DFT results

## Pd-doped Σ3(110) twist grain boundary in bcc molybdenum, most energetically favourable site, 1 impurity atom per 0.84 nm²
r2SCAN meta-GGA results
smallest Pd-Mo spacing around the Pd solute: 2.69 angstrom
Q_Bader(Pd solute): -0.88 e
atomic volume of the Pd solute (Voronoi): 16.1 Å³